DFT results

Calculations on rhombohedral MgS$_{2}$ (space group R$\bar{3}$m, rhombohedral) with r2SCAN meta-GGA yield a volume per atom of 20.4 Å3/atom. With DFT (PBEsol), we obtain for trigonal CsK$_{2}$F$_{3}$ (space group P$\bar{3}$m1, trigonal) a volume per atom of 21.1 Å3/atom. With vdW-DF-cx, we obtain for tetragonal Mg$_{2}$AuAlTe$_{4}$ (space group I$\bar{4}$2m, tetragonal) an enthalpy of formation of -0.47 eV/atom. With PET-MAD-S 1.6 (machine-learned potential), we obtain for HfTi3Sn2 (space group P3m1) a volume per atom of 19.0 Å3/atom. Calculations on rhombohedral In$_{5}$N$_{4}$Sb (space group R3m, rhombohedral) with r2SCAN meta-GGA yield a mass per unit volume of 6.520 g/cm3, an average nearest-neighbor distance ⟨d$_{NN}$⟩ of 2.230 Å, a unit-cell parameter a of 3.488 Å, a c-axis lattice parameter of 54.52 Å and a mean Sb-site bond distance (CN = 4) of 3.335 Å. Calculations on hexagonal Mg$_{3}$S$_{2}$Te (space group P6$_{3}$mc, hexagonal) with r2SCAN meta-GGA yield an enthalpy of formation of -1.40 eV/atom. Calculations on rhombohedral Al$_{6}$Si$_{5}$ (space group R$\bar{3}$c, rhombohedral) (+2% uniaxial strain along [0001]) with r2SCAN meta-GGA yield an effective mass of electrons of 0.24 mₑ. Calculations on tetragonal ordered Mg$_{0.25}$Cd$_{0.75}$O (space group P$\bar{4}$m2, tetragonal) with HSE06 hybrid DFT yield a calculated smallest direct gap of 1.561 eV. Calculations on rhombohedral La$_{2}$SiBr$_{2}$ (space group R$\bar{3}$m, rhombohedral) with r2SCAN+D3(BJ) yield an enthalpy of formation of -1.75 eV/atom. Calculations on triclinic AgHg$_{2}$InSe$_{2}$S$_{2}$ (space group P1, triclinic) with CAM-B3LYP (remark: doubtful: it includes the strain energy of another functional's geometry) yield a relative energy vs. Fmm2 ordering of -0.561 meV/atom. With SevenNet-l3i5 (machine-learned potential), we obtain for CaSn2O5 (space group C2/c) a volume per atom of 14.6 Å3/atom. With r2SCAN meta-GGA, we obtain for monoclinic copper germanate (space group P2$_{1}$/c, monoclinic) (-1.5% biaxial strain in the (001) plane) a N(E) within ~0.4 eV of E$_{F}$ of 0.433 states/eV per atom, an E$_{strain}$ of 3.868 meV/atom and a mean in-plane stress σ$_{∥}$ (positive = tensile) of -3.944 GPa. Calculations on tetragonal MnPd$_{3}$Zn$_{4}$ (space group P4/mmm, tetragonal) with DFT-LDA yield a total magnetic moment per atom of 0.33 μB/atom. Calculations on tetragonal Ru$_{2}$PtAl$_{3}$ (space group P4/mmm, tetragonal) with DFT (PBEsol) yield an enthalpy of formation of -0.80 eV/atom. Calculations on tetragonal Cs$_{3}$RhO$_{4}$ (space group I4/mmm, tetragonal) with r2SCAN meta-GGA yield a largest on-site spin moment of 0.937 μB. With DFT (PBEsol), we obtain for Ti$_{4}$GaC$_{3}$ MAX phase a volume per atom of 11.7 Å3/atom.